Calculated properties

At the r2SCAN meta-GGA level, Ta at the Mo/β-Si$_3$N$_4$ coincidence phase boundary, (110) plane of Mo against (0001) plane of β-Si$_3$N$_4$ (A = 1.05 nm² per solute, coincidence lattice of 15:2 surface meshes, azimuthal rotation 19.5°, Si$_3$N$_4$ strained by 3.6% and 1.5%) (remark: not checked against measurements; an idealized interface, with no sites tried inside the Si3N4; the fracture surfaces are metastable; the parted face has a broken bond, near which the guest sits; includes a transfer of charge that parted faces wouldn't have) shows a solute segregation energy to the free Si$_3$N$_4$ fracture surface relative to a substitutional site in bulk Mo (negative if bound) of -0.97 eV.

At the r2SCAN meta-GGA level, Bi solute at the Σ5(310)[001] STGB in bcc Mo (A = 0.78 nm² per solute) (remark: not checked against measurements) shows a surface segregation energy from a substitutional site in bulk Mo, solute at its most stable site on either fracture surface (negative if bound) of -4.73 eV.

At the r2SCAN meta-GGA level, Ru at the coincidence interface of Mo(110) with N-terminated WC-type TaN(0001) (one solute atom per 1.05 nm², matched at 15:14 surface cells, rotated by 0.4°, TaN strained by 1.4% and -0.7%) (remark: not checked against measurements; an idealized interface, with no sites tried inside the TaN; the fracture surfaces are metastable) shows a solute segregation energy to the free TaN fracture surface relative to a substitutional site in bulk Mo (negative if bound) of 0.23 eV.

At the r2SCAN meta-GGA level, Sb at the Mo/α-Al$_2$O$_3$ coincidence phase boundary, (110) plane of Mo against the Al-terminated (0001) plane of α-Al$_2$O$_3$ (A = 0.77 nm² per solute, coincidence lattice of 11:4 surface meshes, azimuthal rotation 7.1°, Al$_2$O$_3$ strained by 2.4% and -3.9%) (remark: not checked against measurements; an idealized interface, with no sites tried inside the Al2O3; the cell's two interfaces act on each other across the thin layer) shows a ΔE$_{seg}$^s, bulk Mo substitutional site → Mo fracture surface (negative if segregation is favored) of -3.87 eV.